DFT results

formula  symmetry  case  method  remark  result
CoSn4  Ccce  (110) surface plane, 5.4 Å slab  DFT-r2SCAN  -  density of states within about 0.2 eV of the Fermi level 0.572 states/eV per atom
LaAuSn  P63mc  (11-20) surface, 9.5 Å film  DFT-HSE06  -  density of states within about 0.2 eV of the Fermi level 0.224 states/eV per atom
HfFe6Sn6  P6/mmm  (10-11) surface, 8.1 Å film  mBEEF  not the ground state  density of states within about 0.2 eV of the Fermi level 0.619 states/eV per atom; spin polarisation near the Fermi level -20.35 %; largest spin moment on one atom 2.730 μB
Y3ScAg2  P4/mmm  -  HSE03  -  density of states within about 0.2 eV of the Fermi level 0.873 states/eV per atom
SrRh2Ga2  P4/nmm  (100) surface plane, 4.3 Å slab  DFT-PBEsol  doubtful  density of states within about 0.2 eV of the Fermi level 0.416 states/eV per atom
SrMg5In6  -  (010) film, t_film ≈ 7 Å, surface ∥ parent {110}_tet, Sn replacing the outermost In  DFT-PBEsol  doubtful  density of states within about 0.2 eV of the Fermi level 0.548 states/eV per atom
Y3RhPd2In2Sn  Amm2  (010) surface plane, 19.7 Å slab  HSE12s  doubtful  density of states within about 0.2 eV of the Fermi level 0.537 states/eV per atom
Sr3Rh4Zn2  -  (001) film, thickness t ≈ 8 Å (ordered-cell indices), Pt substitution at the outermost Rh sites  DFT-r2SCAN  doubtful  density of states within about 0.2 eV of the Fermi level 0.671 states/eV per atom
Ti4N5  I4/m  -  DFT-PBEsol  -  density of states within about 0.2 eV of the Fermi level 0.221 states/eV per atom
Mo2CrRuN4  P3m1  -  r²SCAN+rVV10  -  density of states within about 0.2 eV of the Fermi level 0.604 states/eV per atom
Ni2As  Fm-3m  (111) surface, 12.5 Å film  HSEsol  -  density of states within about 0.2 eV of the Fermi level 0.647 states/eV per atom
CaPd2GaGe  P4/nmm  -  mBEEF  -  density of states within about 0.2 eV of the Fermi level 0.512 states/eV per atom